Calculated properties

bare Cu(111) vs. methylated a-SiO2 as a SiOCH model (2.8 nm⁻² Si-CH3, 1.4 nm⁻² OH), initial uptake of bis(ethylcyclopentadienyl)ruthenium after the inhibitor (dimethylamino)dimethyl(3,3,3-trifluoropropyl)silane (100 Pa; a layer with a one-molecule gap in each cell wherever it stays, which leaves SiOCH with none), precursor pressure of 10 Pa / transition-state theory on rev-vdW-DF2//r²SCAN+rVV10 (no better than guessing on published processes) (remark: this method missed its lab check on sticking probabilities; first steps on ideal surfaces, not a film's selectivity; one patch of a glass that a learned potential made; the limits are for a further step that takes 1 s or no time; the slab may have a lower form; this approach missed its lab check on selectivity; uptake on Cu(111) may be too high; uptake on SiOCH may be too high) / lower limit of log10 of the uptake rate on Cu(111) over that on SiOCH (150 °C) 12.1 / lower limit of log10 of the uptake rate on Cu(111) over that on SiOCH (250 °C) 11.2 / lower limit of log10 of the uptake rate on Cu(111) over that on SiOCH (350 °C) 8.9 / upper limit of log10 of the uptake rate on Cu(111) over that on SiOCH (150 °C) 17.2 / upper limit of log10 of the uptake rate on Cu(111) over that on SiOCH (250 °C) 13.0 / upper limit of log10 of the uptake rate on Cu(111) over that on SiOCH (350 °C) 10.4